DFT results

Q: What does r2SCAN+rVV10 give for InOY3 (space group Ama2)?
A: The interband ε2 (0.5 eV) is 53, the interband ε2 (0.75 eV) is 38, the interband ε2 (1 eV) is 24, the interband ε2 (1.25 eV) is 26, the interband ε2 (1.5 eV) is 21 and the interband ε2 (2 eV) is 14.

Q: What does DFT (r2SCAN) give for O12PtSc6 (space group R-3)?
A: The states at the Fermi level is 0.18 per eV per atom.

Q: What does DFT (r2SCAN) give for Y2AuGe3 (space group Fmmm)?
A: The resistivity times mean free path along worst axis is 35.9 ×10⁻¹⁶ Ω m².

Q: What does r2SCAN+rVV10 give for C14H10F6N2 (space group P-1)?
A: The mean electron effective mass is 11.00 electron masses.

Task: estimate the DFT (r2SCAN) result for Au3Fe (space group P4/mmm).
Answer: formation energy 0.04 eV per atom

Task: estimate the DFT (r2SCAN) result for anticotunnite Mg2Si.
Answer: bulk modulus 60 GPa
Experiment gives Mg2Si (Fm-3m) a bulk modulus of 55 GPa.

Q: What does DFT (r2SCAN) give for CuIr2Ni3 (space group Fddd)?
A: The sizes of spin moments (with spin-orbit coupling, Ir) is 0.35 μB and the net spin moment (with spin-orbit coupling) is 2.38 μB per formula unit.

Q: What does DFT (r2SCAN) give for Nb2SnZr (space group Cmcm)?
A: The states at the Fermi level is 0.80 per eV per atom.

Q: What does DFT (r2SCAN) give for CdMgS2 (space group C2/m)?
A: The volume is 19.1 Å³ per atom.

Q: What does DFT (r2SCAN) give for GeMg4Pd2Si (space group P-6m2)?
A: The mean Bader charge (Mg) is 1.53 e, the mean Bader charge (Pd) is -2.37 e, the mean Bader charge (Ge) is -0.73 e and the mean Bader charge (Si) is -0.67 e.

Task: estimate the r2SCAN+rVV10 result for Cl6KTl2Y (space group P2_1/c).
Answer: distance to the next valence band 0.00 eV

Q: What does r2SCAN+U shifted to the HSE06 gap give for Cl2Cr (space group Pnnm)?
A: The refractive index at long wavelengths is 1.82, the electronic permittivity is 3.32, the refractive index at 589 nm is 1.86, the birefringence at long wavelengths is 0.098, the birefringence at 589 nm is 0.107 and the Abbe number is 26.

Task: estimate the DFT (r2SCAN) result for CoScSi3 (space group Cmmm).
Answer: states at the Fermi level 0.42 per eV per atom

Q: What does r2SCAN+U shifted to the HSE06 gap give for Cr2MoO9Sr3 (space group P-3m1)?
A: The refractive index at long wavelengths is 2.40, the electronic permittivity is 5.75, the refractive index at 589 nm is 2.66, the birefringence at long wavelengths is 0.076, the birefringence at 589 nm is 0.159 and the onset of direct absorption at 1 per μm is 2.74 eV.

Task: estimate the r2SCAN+rVV10 result for O4Sb2Sr (space group C2/m).
Answer: electron mass (along c) 0.97 m_e, electron mass (along b) 1.2 m_e and electron mass (normal to the bc plane) 6.9 m_e

Q: What does hybrid DFT (HSE06) give for As3Ba2PPd4 (space group P-4m2)?
A: The calculated band gap is 0.00 eV.

Q: What does hybrid DFT (HSE06) give for MoO4W (space group Cmmm)?
A: The calculated least direct gap is 0.34 eV.

Task: estimate the r2SCAN+U result for GdCoTeO6 (space group P-31c).
Answer: site moments (Gd) 6.87 μB

Q: What does DFT (r2SCAN) give for AlScZn (space group Immm)?
A: The field gradient Vzz (Sc) is -3.09 ×10²¹ V/m², the field gradient's asymmetry (Sc) is 0.07, the quadrupole coupling size (Sc) is 16.4 MHz, the highest NQR line (Sc) is 3.52 MHz, the field gradient Vzz (Zn) is 4.67 ×10²¹ V/m² and the field gradient's asymmetry (Zn) is 0.00.

Q: What does DFT (r2SCAN) give for O7P2Rb2Yb (space group C2/c)?
A: The resistivity times mean free path along worst axis is 456 ×10⁻¹⁶ Ω m².

Task: estimate the DFT (r2SCAN) result for IrNi2Sn4 (space group R-3m).
Answer: wavelength (dip in reflectance) 670 nm and reflectance (dip in reflectance) 50 %

Q: What does DFT (r2SCAN) give for Al3Cu2Hf2PdZr (space group Amm2)?
A: The interband ε2 (3 eV) is 14 and the interband ε2 (5 eV) is 9.4.

Q: What does r2SCAN+rVV10 give for PS2Se2Y (space group P-1)?
A: The elastic constant (C44) is 6.7 GPa, the elastic constant (C55) is 13.3 GPa, the elastic constant (C66) is 16.3 GPa, the elastic constant (C14) is 3.2 GPa, the elastic constant (C15) is -3.6 GPa and the elastic constant (C16) is -7.5 GPa.

Q: What does DFT (r2SCAN) give for PRhY (space group I4_1md)?
A: The formation energy is -1.40 eV per atom.